{"compound": "O at the Σ5 (310)[001] symmetric tilt grain boundary in fcc Ir", "system": "one solute atom per 0.94 nm²", "method": "PBEsol", "remark": "the same calculation in r2SCAN missed its lab check", "segregation energy from a substitutional site in bulk Ir (negative if bound) (most stable site) [eV]": -1.58}